Calculated properties

Q: What does r²SCAN+rVV10 give for a shorted capacitor of polar (Pca21) ZrO2 (001) between Mo(110) electrodes (8 cation planes thick, bcc Mo strained to fit the film, abrupt single-domain model, polarization counted from cubic fluorite, with 1/2 N added for each outermost cation at its top interface, polarized toward the top interface, at the interface that the polarization points toward) (remark: not checked against measurements; the film reconstructed here)?
A: The interface distance d from the film's terminal cations to the electrode's first atomic layer is 2.71 angstrom, the out-of-plane buckling of the electrode's atomic layer adjacent to the film is 0.29 angstrom, the Q_Bader/A of the electrode's nearer half is 5.08 e/nm², the mean N Bader charge (outermost N sites of the film) is -1.43 e, the mean O Bader charge (outermost O sites of the film) is -1.27 e and the largest outward offset of the film's N from its terminal cation layer is 1.50 angstrom.

Task: estimate the DD-r²SCAN result for a vacancy of Ti in anatase TiO2 (I41/amd) (net spin 0 μB at charge -2 and 1 μB at charge -3, in a metastable form at charge -2) (remark: one charge is never the lowest (negative U); a lower electronic state was found; one vibration describes it poorly; from an extrapolated curve; such barriers missed their lab check, and real ones can be far lower).
Answer: classical barrier for electron capture at charge state -2 (configuration-coordinate diagram) 0.42 eV and Marcus activation energy for electron capture by the defect in charge state -2 0.06 eV

Q: What does rev-vdW-DF2 give for the transition state for C diffusion into the ferromagnetic Ni(111) surface (2.1 C atoms/nm², between its most stable site up to 2.15 Å deep and that 2.15 to 4.3 Å deep)?
A: The max. host atom displacement is 0.27 angstrom and the energy penalty for host lattice deformation is 1.21 eV.

Q: What does r²SCAN on HSE06 geometries give for a Ga substitutional on Al complexed with a Zr substitutional on Al in corundum (Al2O3) (charge 0, spin 1/2, about C1 symmetry) (remark: this charge is never the stable one)?
A: The total spin population on the Al atoms is 0.03 electrons, the total spin population on the Ga atoms is 0.00 electrons, the total spin population on the O atoms is 0.27 electrons and the total spin population on the Zr atoms is 0.70 electrons.